Computed values

With r²SCAN, we obtain for orthorhombic Co₂CuGe₂ (#51) a largest atom-resolved magnetic moment of 0.76 μ_B, a μ0M of 0.16 T, a modulus of the electron spin polarization P(EF) of 0.00 % and an energy of the lowest non-ferromagnetic order relative to the ferromagnetic state of 8 meV per magnetic atom.